Computed values

Calculations on Li₂CaZrO₄ (I4̄m2, #119) with r2SCAN yield a crystallographic density D_x of 3.67 g/cm^3 and a signed distance to the hull of all other phases (positive above) of 47 meV per atom.